Calculations on a Ga atom (bonded to 5 O; 3.94 Å from the defect) at an O vacancy (charge +2; the missing O was bonded to 1 Ga and 2 Zn; nearest metals Ga at 2.0 Å, Ga at 3.0 Å, Zn at 3.0 Å, Zn at 3.0 Å and Ga at 3.1 Å) in a-InGaZnO4 model prepared by cooling at 270 K/ps with r2SCAN meta-GGA (remark: such values missed their lab check; a learned potential made the glass; includes a lasting rearrangement of the glass) yield a C_Q (e²qQ/h) of ⁷¹Ga of -18.7 MHz and a quadrupole asymmetry parameter η of 0.68.

With transition-state theory on HSE06-D3(BJ)//r2SCAN+rVV10, we obtain for the reaction [C2H3O2]* + Mo(NMe2)4 → NMe2* + [C2H3O2]Mo(NMe2)3 (Mo(NMe2)4 = tetrakis(dimethylamido)molybdenum) at a full inhibitor layer of acetic acid (bound by AcOH + OH* → C2H3O2* + H2O; 3.4 per nm²), less one molecule per cell, on amorphous SiO2 with 4.1×10¹⁴ OH/cm² (1.45 nm² supercell, gas pressure 10 Pa) (remark: not checked against measurements; from a constrained structure, not a true saddle; one patch of a glass that a learned potential made; the slab has a lower form; with estimated vibrations) a log10(r_net / s⁻¹) per site at 150 °C, competing reactions neglected of -8.4, a log10(r_net / s⁻¹) per site at 250 °C, competing reactions neglected of -7.7 and a log10(r_net / s⁻¹) per site at 350 °C, competing reactions neglected of -7.3.

Calculations on SnO2 (P42/mnm) with Cl on 1.04% of the O sites (5.7×10²⁰ cm⁻³) (periodic array of neutral dopants, at the undoped r2SCAN lattice, site symmetry mm2, no spin-orbit coupling) with TASK on r2SCAN geometries (remark: the same calculation in HSE06 missed its lab check; another form is close in energy, and other methods may prefer it) yield a calculated dopant-induced band-gap change ΔEg between host-derived band edges of -0.018 eV.

With HSE06 hybrid DFT, we obtain for Pd on Hf's site in monoclinic HfO2 in P21/c (net spin 2 μB at charge +2 and 1 μB at charge +1) (remark: such energies were too low in their lab check) an Eem^vert (e⁻ capture, initial q = +2) of 4.54 eV.

Calculations on CH3Br adsorbed on Al/Sc-terminated Al3Sc(111) with rev-vdW-DF2 yield a shortest Br-Sc distance (adsorbate Br, surface Sc) of 2.81 Å, a C–H bond length in the adsorbate of 1.09 Å and a C–Br bond length in the adsorbate of 1.99 Å.

Calculations on carbon at an interstitial site complexed with a substitutional arsenic atom in c-elemental silicon (charge 0, spin 1/2, about Cs symmetry, nucleus: Si with 4 Si at 2.32 to 2.36 Å, 3.32 Å from the atom with the most spin, mean of 2 alike) with PBEsol on HSE06 geometries (remark: sensitive to the k-mesh) yield a spin density integrated over the atom's Voronoi cell of 0.033 electrons.

Calculations on Pt_5 cluster on graphene (minimum-energy configuration found, non-reacted with the surface) with rev-vdW-DF2 (remark: the same calculation in r2SCAN+rVV10 missed its lab check) yield an energy gain per atom on clustering of isolated adatoms (positive if clustering is favorable) of 1.65 eV, a ΔE for detaching one adatom to infinite separation on the surface of 2.51 eV, an excess energy per atom relative to the bulk metal of 2.38 eV and a fragmentation energy, N → 3 + 2 atoms, both fragments adsorbed of 3.16 eV.

With PBEsol at r2SCAN's lattice, we obtain for substitutional nitrogen on the oxygen site complexed with substitutional nitrogen on the oxygen site in corundum (aluminum(III) oxide) (defect charge 0, C1 point symmetry) a N–N bond length at the defect of 1.666 Å.

With r2SCAN+rVV10, we obtain for a single Ti adatom on 4H-SiC(0001), with one H on each top Si atom (including any reaction with the surface) (remark: this method missed its lab check; it reacts with the surface, and a lower structure may well be missing) an adsorption energy relative to the isolated gas-phase atom (positive = exothermic) of 1.30 eV.

With RPBE//rev-vdW-DF2, we obtain for NC(O)O(ads) → CO2(ads) + N(ads) on the Cu(111) surface (remark: not checked against measurements) a surface reaction energy ΔE, each adsorbate in its own cell of -0.11 eV.

Calculations on N2* → 2 N* on W(110) with harmonic transition-state theory on r2SCAN+rVV10//rev-vdW-DF2 (remark: the same calculation in rev-vdW-DF2 missed its lab check on barriers) yield a log10 of the rate constant of the forward reaction in s⁻¹ at 200 °C of 8.9, a log10 of the rate constant of the forward reaction in s⁻¹ at 300 °C of 9.7, a log10 of the rate constant of the forward reaction in s⁻¹ at 400 °C of 10.2, a log10 kb (s⁻¹ per site, unit coverages) at 300 °C of -10.5 and a log10 γ at 300 °C, γ = reaction probability per gas-surface collision of 0.0.

With ωB97M-V//ωB97X-D3(BJ), we obtain for gaseous Ta(OEt)2⁻ (anion of: diethoxotantalum) (remark: a ground state's spin is unsure) a ground-state multiplicity of 3.